| crystal | space group | theory | result |
|---|---|---|---|
| Cs₂CeAsS₃Cl₂ | Pnma | HSE06 | calculated min. direct gap 3.02 eV |
| CsNiIrF₆ | Imma | HSE06 | calculated min. direct gap 3.79 eV; calculated fundamental gap including spin–orbit effects 3.57 eV |
| Li3AgSe2 | Ibam | HSE06 | calculated min. direct gap 3.15 eV; calculated fundamental gap including spin–orbit effects 3.14 eV |
| TlBa₂SbO₆ | Fm3̄m | GW (G₀W₀@HSE06) | calculated min. direct gap 1.74 eV; QP renormalization factor Z_VBM 0.79; quasiparticle residue at the bottom of the conduction band 0.84; calculated fundamental gap including spin–orbit effects 1.75 eV; calculated direct gap E_g,dir with spin-orbit coupling included 1.75 eV |